bare W(110) slab, reaction Hf(NMe2)4 → Hf(NMe2)3* + NMe2* (Hf(NMe2)4 = tetrakis(dimethylamido)hafnium) at a full inhibitor layer of chlorotrimethylsilane (bound by SiMe3Cl → SiC3H9* + Cl*; 2.0 per nm²), lateral cell area: 1.48 nm² by rev-vdW-DF2//r2SCAN+rVV10 (remark: not checked against measurements; from a constrained structure, not a true saddle; the inhibitors move aside, over an unknown barrier) -> transition-state energy referenced to the reactants at infinite separation 0.12 eV, surface reaction barrier starting from the adsorbed state 0.95 eV, change in transition-state energy on inhibition, inhibited minus uninhibited, most favourable site on each surface 3.12 eV
Re2Al (I4/mmm), Al on Re's site paired with one Re vacancy by PBEsol (remark: the same calculation in r2SCAN missed its lab check on diffusion in compounds) -> effective defect formation energy in the stoichiometric compound at 300 °C 3.14 eV